Relaxed structures from a DFT study of a free-standing (112) film of 8 cation layers cut from tetragonal (P42/nmc) HfO2; indexed on a 3.6 × 3.6 × 5.2 Å cell, with 2 H2O taken up on each face per 36 Å² cell

They can include metastable forms, forms that only their symmetry keeps from distorting, and reference structures, such as a clean host or a free molecule. Many lattices were held, and may come from another functional. Learned potentials proposed many of the starting structures, and made any amorphous part.

A film (8 H, 16 Hf and 36 O atoms), relaxed in r2SCAN+rVV10:
60
Lattice="5.0421 0 0 0 7.2123 0 0 0 31.4" pbc="T T F"
H 2.978 3.87 7.009
H 1.397 6.455 7.217
O 1.117 0.114 7.538
O 2.632 4.482 7.664
H 0.119 0.007 7.765
H 3.496 6.03 7.843
O 3.735 6.899 8.226
O 1.038 2.218 9.226
Hf 2.276 0.498 9.402
O 3.471 2.217 9.492
Hf 2.218 3.847 9.549
O 1.385 5.785 9.727
Hf 4.851 2.148 10.928
O 3.69 0.128 10.996
O 3.637 4.299 11.067
O 1.175 0.633 11.332
O 1.068 3.754 11.343
Hf 0.102 5.825 11.327
O 3.977 2.122 12.775
O 1.526 5.767 12.767
Hf 2.593 0.433 12.976
Hf 2.605 4.024 13.003
O 3.991 5.973 13.154
O 1.602 2.293 13.412
O 1.297 0.216 14.629
O 3.879 3.909 14.642
Hf 0.061 2.255 14.736
O 3.806 0.622 14.903
O 1.347 4.267 14.915
Hf 0.023 5.834 14.908
Hf 2.5 0.512 16.489
O 1.179 2.081 16.483
O 3.76 5.724 16.495
Hf 2.462 4.091 16.663
O 3.689 2.438 16.754
O 1.227 6.131 16.769
O 0.921 4.054 17.987
O 3.574 0.375 18.244
Hf 4.959 2.323 18.396
Hf 4.972 5.914 18.422
O 0.996 0.58 18.631
O 3.588 4.224 18.623
Hf 2.42 0.522 20.071
O 1.454 2.593 20.055
O 1.347 5.715 20.065
O 3.927 2.048 20.331
O 3.874 6.219 20.401
Hf 2.713 4.199 20.47
O 1.136 0.562 21.67
Hf 0.304 2.501 21.85
O 4.093 4.13 21.906
Hf 0.246 5.85 21.996
O 1.484 4.13 22.172
O 3.826 6.662 23.169
H 4.066 0.318 23.554
H 2.401 6.342 23.632
O 4.935 1.865 23.735
O 1.402 6.236 23.86
H 1.123 7.107 24.179
H 4.592 2.477 24.391

A film (8 H, 16 Hf and 36 O atoms), relaxed in r2SCAN+rVV10:
60
Lattice="5.0421 0 0 0 7.2123 0 0 0 31.4" pbc="T T F"
H 2.032 0.268 7.008
H 3.589 2.841 7.235
O 3.867 3.715 7.549
O 2.37 0.878 7.669
H 4.865 3.611 7.776
H 1.493 2.427 7.851
O 1.25 3.291 8.243
O 3.953 5.82 9.237
Hf 2.713 4.104 9.415
O 1.52 5.828 9.508
Hf 2.778 0.241 9.553
O 3.606 2.181 9.74
Hf 0.138 5.747 10.944
O 1.3 3.735 11.005
O 1.367 0.704 11.076
O 3.933 0.158 11.347
Hf 4.895 2.225 11.334
O 3.815 4.233 11.343
O 3.5 2.169 12.816
O 1.019 5.721 12.782
Hf 2.399 0.412 12.99
Hf 2.397 4.056 13.01
O 1.018 2.37 13.158
O 3.4 5.899 13.404
O 1.125 0.295 14.617
O 3.672 3.852 14.685
Hf 4.919 5.843 14.78
O 3.654 0.648 14.91
Hf 4.923 2.263 14.864
O 1.174 4.223 14.915
Hf 2.402 0.475 16.532
O 1.136 2.092 16.484
O 3.697 5.727 16.48
Hf 2.399 4.108 16.613
O 1.153 6.099 16.707
O 3.65 2.446 16.777
O 0.884 4.053 17.992
O 3.544 0.37 18.235
Hf 4.924 2.328 18.404
Hf 4.922 5.895 18.384
O 0.986 0.571 18.575
O 3.545 4.229 18.613
O 1.417 2.581 20.048
O 1.301 5.719 20.05
Hf 2.379 0.513 20.059
O 3.893 2.036 20.319
O 3.828 6.216 20.388
Hf 2.665 4.203 20.45
O 1.09 0.558 21.653
Hf 0.263 2.498 21.842
O 4.046 4.123 21.886
Hf 0.198 5.847 21.978
O 1.437 4.131 22.157
O 3.778 6.664 23.15
H 4.021 0.313 23.544
H 2.349 6.342 23.617
O 4.91 1.861 23.729
O 1.351 6.239 23.844
H 1.073 7.114 24.156
H 4.579 2.472 24.392

A film (8 H, 16 Hf and 36 O atoms), relaxed in r2SCAN+rVV10:
60
Lattice="5.0421 0 0 0 7.2123 0 0 0 31.6" pbc="T T F"
H 2.926 1.017 6.988
H 2.121 4.64 6.997
O 3.026 0.279 7.594
O 2.012 3.896 7.594
H 0.6 1.965 8.385
H 4.454 5.558 8.385
O 1.09 1.864 9.208
O 3.965 5.453 9.209
Hf 2.568 0.343 9.521
Hf 2.477 3.946 9.52
O 3.581 2.249 9.727
O 1.472 5.854 9.735
O 3.886 0.123 11.074
O 1.17 3.726 11.088
Hf 4.961 2.11 11.218
Hf 0.082 5.714 11.219
O 1.346 0.617 11.407
O 3.708 4.213 11.408
O 3.775 2.028 12.879
O 1.273 5.642 12.878
Hf 2.508 0.4 13.1
Hf 2.529 4.005 13.093
O 1.281 2.378 13.298
O 3.769 5.991 13.286
O 1.252 0.251 14.714
O 3.791 3.862 14.701
Hf 0.013 2.248 14.889
Hf 5.021 5.853 14.887
O 3.773 0.641 15.067
O 1.268 4.252 15.064
O 1.256 2.109 16.525
O 3.792 5.703 16.529
Hf 2.534 0.499 16.707
Hf 2.501 4.103 16.703
O 3.777 2.498 16.88
O 1.275 6.092 16.892
O 3.821 0.373 18.281
O 1.264 3.962 18.319
Hf 5.028 2.343 18.498
Hf 0.007 5.954 18.495
O 1.269 0.722 18.709
O 3.807 4.313 18.72
O 3.856 2.121 20.185
O 1.178 5.754 20.185
Hf 2.423 0.635 20.389
Hf 2.587 4.245 20.361
O 1.352 2.621 20.524
O 3.68 6.234 20.5
O 3.976 4.104 21.849
O 1.042 0.497 21.876
Hf 0.029 2.405 22.073
Hf 4.98 6.01 22.071
O 3.593 0.884 22.388
O 1.427 4.505 22.38
H 3.11 0.776 23.214
H 1.922 4.404 23.2
O 0.476 2.476 24.002
O 4.497 6.057 23.993
H 0.376 1.741 24.612
H 4.605 5.312 24.589
